Task: estimate the vdW-DF3-opt2 result for CsRbLi2Hg2Se4 (Cmm2) (remark: doubtful).
Answer: hole effective mass (harmonic mean over directions) 1.246 mₑ

Q: What does r²SCAN give for AuGaS2 (I-42m)?
A: The hole effective mass (harmonic mean over directions) is 0.663 mₑ and the highest phonon frequency at q = 0 for the cell used in the calculation is 385.8 1/cm.

Q: What does PBEsol give for TaIrGe (F-43m)?
A: The hole effective mass (harmonic mean over directions) is 0.652 mₑ, the arithmetic mean of the Voigt and Reuss shear moduli is 81.26 GPa, the E_VRH is 216.7 GPa, the elastic tensor component C11 is 295.1 GPa and the elastic tensor component C12 is 177.9 GPa.

Q: What does PBEsol give for BaSr2CaS4 (Cmmm)?
A: The hole effective mass (harmonic mean over directions) is 0.508 mₑ, the arithmetic mean of the Voigt and Reuss shear moduli is 32.71 GPa, the E_VRH is 81.36 GPa, the highest phonon frequency at q = 0 for the cell used in the calculation is 245.0 1/cm, the E_mix (ref. Sr3CaS4 and Ba3CaS4, both Cmmm) is -2.796 meV atom⁻¹ and the Hill-averaged Poisson ratio is 0.244.

Task: estimate the HSE06 result for Sr2Au2AsPO8 (Amm2).
Answer: hole effective mass (harmonic mean over directions) 1.163 mₑ, arithmetic mean of the Voigt and Reuss shear moduli 31.15 GPa, E_VRH 83.82 GPa, highest phonon frequency at q = 0 for the cell used in the calculation 1021 1/cm, Hill-averaged Poisson ratio 0.345 and longitudinal sound velocity v_l (polycrystalline) 4.533 km s⁻¹

Q: What does LDA give for Na2Mg2AsBi (P4mm) (remark: doubtful)?
A: The hole effective mass (harmonic mean over directions) is 0.373 mₑ.

Q: What does LDA give for Mg2GeO4 (P-3m1)?
A: The hole effective mass (harmonic mean over directions) is 5.464 mₑ.

Task: estimate the r²SCAN result for SrCaBi2B2S8 (Cm) (remark: doubtful).
Answer: hole effective mass (harmonic mean over directions) 0.680 mₑ

Task: estimate the r²SCAN+D3(BJ) result for LaNbSe4 (I41/a).
Answer: hole effective mass (harmonic mean over directions) 0.946 mₑ

Task: estimate the PBEsol result for Te2SeSO8 (Cm) (remark: doubtful).
Answer: hole effective mass (harmonic mean over directions) 2.815 mₑ

Q: What does r²SCAN+SOC give for Fr2GeCl4 (I4/mmm)?
A: The hole effective mass (harmonic mean over directions) is 0.240 mₑ.

Q: What does LDA give for Rb2K3NaF6 (C2) (remark: doubtful)?
A: The hole effective mass (harmonic mean over directions) is 3.789 mₑ.